Calculated properties

When tetragonal calcium titanium trioxide perovskite (+2.4% uniaxial strain along [100], other dimensions held) is calculated with rigid-ion Morse (force field), the elastic strain energy is 5.867 meV per atom and the stress along the uniaxial loading direction (positive for tension) is 6.783 GPa. We ran hybrid DFT (HSE06) on Nb₂CdCa₃O₉ in P3̄m1, #164 (on the lattice of Ca3FeNb2O9) and found that its calculated minimum vertical band gap is 4.337 eV. We ran DFT (r2SCAN) on Al₄PAsSb₂ in Cm, #8 (-3% uniaxial strain along [001]) and found that its cell volume per atom is 24.9 A^3/atom. We ran MACE-MPA-0 (machine-learned potential) on In2MnHf2S6 in C2/m and found that its frequency of the lowest Γ-point optical mode (negative values denote imaginary frequencies) is 11.58 cm-1. When ZrHfS₃Se in Pm, #6 is calculated with rev-vdW-DF2 (remark: doubtful), the electron effective mass is 0.57 m_e. We ran MS-B86bl on GaMn₅ in Cmmm, #65 (+1% biaxial strain in the (001) plane) (remark: doubtful) and found that its electronic density of states near the Fermi level (within about 0.2 eV) is 0.883 states/eV per atom, its spin polarization P close to the Fermi level is 12.70 % and its largest on-site spin moment is 2.941 Bohr magnetons. We ran DD-r²SCANH on BiK₅O₅ in C2/m, #12 and found that its calculated energy gap is 3.16 eV. We ran DFT (PBEsol) on SnZnGePAs in P1, #1 (+1% biaxial strain in the (001) plane) and found that its cell volume per atom is 21.8 A^3/atom. We ran DFT (r2SCAN) on Pb3ZnTe4 in P-43m (remark: doubtful: the gap is so narrow that the bands may be crossed or inverted) and found that its calculated energy gap is 0.04 eV. When Sc₄PTe₄ in I4/m, #87 is calculated with PET-OMat-S (machine-learned potential), the cell volume per atom is 26.6 A^3/atom. We ran SevenNet-l3i5+D3(BJ) (machine-learned potential) on Zn₂MgO₃ in P3m1, #156 (-1.2% uniaxial strain along [11-20]) and found that its elastic strain energy is 0.604 meV per atom and its stress along the uniaxial loading direction (positive for tension) is -1.339 GPa. We ran DFT (LDA) on Al₄Pt₃IrSr₂ in P4̄m2, #115 and found that its calculated energy gap is 0.00 eV. We ran WC on PtW₈ in I4/mmm, #139 and found that its electronic density of states near the Fermi level (within about 0.2 eV) is 0.821 states/eV per atom. When BaCu3O4 in Cmmm (+2.25% uniaxial strain along [001]) is calculated with r²SCAN-L (remark: doubtful), the net magnetic moment μ is 0.12 μB/atom. When AlGa₇Se₅S₃ in P3m1, #156 (+2.25% biaxial strain in the (0001) plane, other dimensions held) is calculated with HSE06+D3, the ⟨dNN⟩ is 2.432 angstrom, the shortest bond length from Al to its first coordination sphere is 2.448 angstrom and the longest Al–neighbour distance in the first coordination sphere is 2.505 angstrom. We ran HISS on Zn₄Pd₄ScYSr₂ in C2/m, #12 and found that its cell volume per atom is 22.0 A^3/atom. When CuRhMnHf in P4̄2m, #111 is calculated with DFT (PBEsol), the ρ_calc is 11.26 g cm⁻³, the ⟨dNN⟩ is 2.639 angstrom, the lattice parameter a is 6.499 angstrom, the lattice parameter c is 5.585 angstrom and the ⟨d⟩ from the Cu site to its 14 NNs is 2.865 angstrom. When TaCrSr₂O₆ in P4/mcc, #124 is calculated with DFT (PBEsol) (remark: not the ground state), the net magnetic moment μ is 0.30 μB/atom. When ZrMnLi₂Se₄ in P2/m, #10 (spins alternating (100) planes) is calculated with DFT (r2SCAN), the largest on-site spin moment is 4.398 Bohr magnetons and the energy referenced to the solution from a ferromagnetic initial guess is -10.56 meV per Mn atom. When Nb2WMo5 in Imm2 is calculated with DFT (r2SCAN), the electronic density of states near the Fermi level (within about 0.2 eV) is 0.449 states/eV per atom. When Mn₃NbTe₄ in P4̄3m, #215 is calculated with PET-OMat-S (machine-learned potential), the longitudinal wave velocity of the polycrystalline aggregate is 2.384 km s⁻¹, the speed of sound (shear waves, polycrystal) is 1.024 km s⁻¹ and the elastic-constant Debye temperature TD is 111.8 K. When HgKCl₃ in Pm3̄m, #221 is calculated with PET-MAD-S 1.6 (machine-learned potential), the E_form is -1.34 eV atom⁻¹. Measurements on HgKCl3 (phase not stated) find a formation enthalpy of -671.1 kJ/mol. When CO2 in Pbcn (at 3 GPa) is calculated with HSE06+D3, the lattice parameter a is 4.519 angstrom, the b lattice parameter is 5.958 angstrom, the lattice parameter c is 5.539 angstrom, the ρ_calc is 1.960 g cm⁻³, the ⟨dNN⟩ is 1.160 angstrom and the shortest bond length from O to its first coordination sphere is 1.160 angstrom. As measured, CO2 (solid, Pa-3) at ambient pressure has a density of 1582 kg/m³ (183 K). We ran MACE-MPA-0 (machine-learned potential) on AlNi₈ in I4/mmm, #139 and found that its E_form is -0.17 eV atom⁻¹.